We ran r2SCAN+rVV10 on CH4S6 (R3) and found that its net moment is 0.0 μB/atom.

We ran r²SCAN on VAl4 (P21/m) and found that its net moment is 0.0 μB/atom.

When Ba9W7O27 (R-3m) is calculated with r²SCAN (remark: the magnetic order is undecided), the net moment is 0.0 μB/atom.

We ran r2SCAN+rVV10 on Al14Sb17 (R3m) and found that its net moment is 0.0 μB/atom.

When W9Si18N36F (P3m1) is calculated with r²SCAN, the net moment is 0.0 μB/atom.

We ran r2SCAN+rVV10 on ZnTi4Se8I (R3m) (remark: the magnetic order is undecided) and found that its net moment is 0.1 μB/atom.

We ran r2SCAN+rVV10 on K4IrCuSn9 (P4/nmm) and found that its net moment is 0.0 μB/atom.

When Sn2OI2 (C2/m) is calculated with HSE06+D3, the net moment is 0.0 μB/atom.

When CuSc2AsS2 (R3m) is calculated with r2SCAN+rVV10, the net moment is 0.0 μB/atom.

We ran r²SCAN on Ti2VC3 (C2/m) and found that its net moment is 0.0 μB/atom.

We ran r2SCANh on Ag12Hg5PdGe6S24 (P1) and found that its net moment is 0.0 μB/atom.

We ran HSEsol on K2AlH5 (P4/mmm) and found that its net moment is 0.0 μB/atom.

When Y2Nb3Ge4 (Pnma) is calculated with r²SCAN, the net moment is 0.0 μB/atom.

We ran r²SCAN on La5Tl2 (Pnma) and found that its net moment is 0.1 μB/atom.

We ran r2SCAN+rVV10 on Ge17Se2 (R-3m) and found that its net moment is 0.0 μB/atom.

When Hf4PtC3 (P6_3/mmc) is calculated with r²SCAN, the net moment is 0.0 μB/atom.